- Zr3Sc2N4 [#164]: DFT-PBEsol calculated density 6.03 g/cc, formation energy with respect to competing phases 40 meV atom⁻¹, DOS(EF) 0.35 per eV per atom
- pyrochlore Sn2Dy2O7: hybrid DFT (HSE06) calculated density 8.03 g/cc, formation energy with respect to competing phases -63 meV atom⁻¹
- AgNa2P [#63]: DFT (r2SCAN) calculated density 3.58 g/cc, formation energy with respect to competing phases -58 meV atom⁻¹, cohesive energy 2.53 eV atom⁻¹
- V2BC [#63]: DFT (r2SCAN) calculated density 5.69 g/cc, formation energy with respect to competing phases 44 meV atom⁻¹, cohesive energy 6.51 eV atom⁻¹, DOS(EF) 0.49 per eV per atom
- Ga3MnMg2 [#166]: DFT (r2SCAN) calculated density 5.12 g/cc, formation energy with respect to competing phases 10 meV atom⁻¹, cohesive energy 2.72 eV atom⁻¹, DOS(EF) 0.28 per eV per atom
- Tl5Sb10As3S22 [#1]: r2SCAN+rVV10 calculated density 5.06 g/cc, formation energy with respect to competing phases 0 meV atom⁻¹, cohesive energy 3.26 eV atom⁻¹
- In2CdSc [#123]: DFT (r2SCAN) calculated density 7.31 g/cc, formation energy with respect to competing phases -13 meV atom⁻¹, DOS(EF) 0.33 per eV per atom
- Bi2CaSe4 [#6], no spin: DFT (r2SCAN) calculated density 6.23 g/cc, cohesive energy 3.33 eV atom⁻¹
- LuLiTeS [#160]: DFT (r2SCAN) calculated density 6.06 g/cc, formation energy with respect to competing phases 53 meV atom⁻¹, cohesive energy 4.51 eV atom⁻¹
- Mn2VB4 [#71]: DFT (r2SCAN) calculated density 5.93 g/cc, formation energy with respect to competing phases -13 meV atom⁻¹, cohesive energy 5.74 eV atom⁻¹, DOS(EF) 0.25 per eV per atom
- V2Nb2SrO11 [#8]: r2SCAN+U calculated density 3.86 g/cc, formation energy with respect to competing phases -2 meV atom⁻¹
- SnAuY2 [#225]: r2SCAN+rVV10 calculated density 8.33 g/cc, formation energy with respect to competing phases 128 meV atom⁻¹, cohesive energy 4.80 eV atom⁻¹, DOS(EF) 0.66 per eV per atom
- CaGa2S4 [Cccm]: r2SCAN+rVV10 calculated density 3.36 g/cc, formation energy with respect to competing phases 18 meV atom⁻¹, cohesive energy 4.25 eV atom⁻¹
- AlZr2N MAX phase: DFT-PBEsol calculated density 5.77 g/cc, formation energy with respect to competing phases 26 meV atom⁻¹, DOS(EF) 0.39 per eV per atom
- CdFe8Mg3 [#160]: DFT (r2SCAN) calculated density 6.01 g/cc, formation energy with respect to competing phases 195 meV atom⁻¹, cohesive energy 3.46 eV atom⁻¹, DOS(EF) 0.75 per eV per atom
- InV3O9 [C2/c]: r2SCAN+U calculated density 3.14 g/cc, formation energy with respect to competing phases 3 meV atom⁻¹
- Bi2Ba5O2 [#123]: DFT (r2SCAN) calculated density 6.08 g/cc, formation energy with respect to competing phases 38 meV atom⁻¹, cohesive energy 4.16 eV atom⁻¹
- Sr4V3O10 [I4/mmm]: DFT (r2SCAN) calculated density 5.37 g/cc, formation energy with respect to competing phases 0 meV atom⁻¹, cohesive energy 5.96 eV atom⁻¹
- MoRuBe [Ima2]: r2SCAN+rVV10 calculated density 9.46 g/cc, formation energy with respect to competing phases 1 meV atom⁻¹, cohesive energy 5.76 eV atom⁻¹, DOS(EF) 0.69 per eV per atom
- Zn4O3S [I-42m]: DFT (r2SCAN) calculated density 5.29 g/cc, formation energy with respect to competing phases 68 meV atom⁻¹, cohesive energy 3.58 eV atom⁻¹
- Hf3ScSi4 [#6]: DFT (r2SCAN) calculated density 8.40 g/cc, formation energy with respect to competing phases 13 meV atom⁻¹, cohesive energy 6.10 eV atom⁻¹, DOS(EF) 0.41 per eV per atom
- CuNi3Er3 [#63]: DFT (r2SCAN) calculated density 9.96 g/cc, formation energy with respect to competing phases 3 meV atom⁻¹, DOS(EF) 0.55 per eV per atom
- Sn2Te3 [P-3m1]: optB86b-vdW calculated density 6.49 g/cc, formation energy with respect to competing phases 27 meV atom⁻¹, DOS(EF) 0.41 per eV per atom
- In5CsS8 [#12]: r2SCAN+rVV10 calculated density 4.78 g/cc, formation energy with respect to competing phases -5 meV atom⁻¹, cohesive energy 3.68 eV atom⁻¹
- Ga3Te2S2 [#12]: DFT (r2SCAN) calculated density 5.54 g/cc, formation energy with respect to competing phases 273 meV atom⁻¹, cohesive energy 3.05 eV atom⁻¹, DOS(EF) 0.26 per eV per atom
- AlCu3S4 [#121]: DFT (r2SCAN) calculated density 4.01 g/cc, formation energy with respect to competing phases 11 meV atom⁻¹, cohesive energy 4.02 eV atom⁻¹, DOS(EF) 0.80 per eV per atom
- Mg2BaS3 [#71]: r2SCAN+rVV10 calculated density 3.41 g/cc, formation energy with respect to competing phases 25 meV atom⁻¹, cohesive energy 4.44 eV atom⁻¹
- SnCdCu2Se3S [#8]: r2SCAN+rVV10 calculated density 5.58 g/cc, formation energy with respect to competing phases 14 meV atom⁻¹, cohesive energy 3.49 eV atom⁻¹
- Hg3MgTe4 [#215]: r2SCAN+rVV10 calculated density 6.86 g/cc, formation energy with respect to competing phases 13 meV atom⁻¹, cohesive energy 2.10 eV atom⁻¹
- Cd2MgTb3 [#65]: DFT (r2SCAN) calculated density 7.59 g/cc, formation energy with respect to competing phases -6 meV atom⁻¹, DOS(EF) 0.93 per eV per atom
- Mo2CeSi2C [#123]: DFT (r2SCAN) calculated density 6.97 g/cc, formation energy with respect to competing phases -63 meV atom⁻¹, cohesive energy 5.90 eV atom⁻¹, DOS(EF) 0.48 per eV per atom
- Fe2CoAl2B2 [Cmmm]: DFT (r2SCAN) calculated density 5.94 g/cc, formation energy with respect to competing phases 6 meV atom⁻¹, cohesive energy 5.18 eV atom⁻¹, DOS(EF) 0.27 per eV per atom